Calculated properties

| Compound | Space group | Theory | Result |
|---|---|---|---|
| MnPuO4(OH)2 | Cm | r²SCAN+U | n(O 2p) per atom summed over filled states 4.6; centre of gravity of the occupied O 2p states with respect to the top of the valence band -2.95 eV; n(H 1s) per atom summed over filled states 0.3; centre of gravity of the occupied H 1s states with respect to the top of the valence band -6.15 eV |
| CH4N6 | #14 | r²SCAN+rVV10 | pressure coefficient of the band gap dE_g/dP -80.8 meV/GPa; theoretical slope of Eg versus the natural logarithm of volume 1.43 eV; theoretical logarithmic volume derivative of the minimum direct bandgap 1.78 eV; bulk modulus 17.7 GPa |
| MgCo2Al | P4/mmm | DFT (r2SCAN) | formation energy per atom -0.10 eV/atom |
| Ba2PtCu3Sb4 | #115 | DFT (r2SCAN) | free-carrier plasma energy without interband screening 4.21 eV; minimum principal-axis bare plasma energy ħω_p,min 2.44 eV; energy of the lowest plasmon mode 12.35 eV; total solar absorptance of an opaque surface 45 %; luminous transmittance T_lum for a 10 nm thin film 37 %; hyperbolic bandwidth 0.00 eV |
| RbTl2TaCl8 | #10 | hybrid DFT (HSE06) | theoretical minimum direct energy gap 2.33 eV; theoretical energy gap including spin-orbit interaction 2.25 eV; theoretical min. direct gap (incl. SOC) 2.29 eV |
| DyPt2In | P63/mmc | DFT (r2SCAN) | Fermi-level DOS including spin-orbit effects 0.54 per eV per atom |
| DyCoSn | Pnma | DFT (r2SCAN) | N(EF) 0.51 per eV per atom |
| V3WRu2 | #123 | DFT (r2SCAN) | real part of the dielectric function at 633 nm 6.8; ε2 at 633 nm 33 |
| Ba3(BO3)2 | #12 | DFT (r2SCAN) | hull distance 32 meV/atom; energy of cohesion 6.23 eV/atom; density ρ 5.09 g cm⁻³ |
| Rb2Ca2NpO6 | #12 | r²SCAN+U | n(O 2p) per atom summed over filled states 4.9; centre of gravity of the occupied O 2p states with respect to the top of the valence band -1.59 eV |
| NaTlUS3 | #11 | r²SCAN+rVV10 | Fermi-level DOS including spin-orbit effects 0.45 per eV per atom |
| C6H24F6N2O2Sn | #12 | hybrid DFT (HSE06) | theoretical band gap Eg 7.18 eV |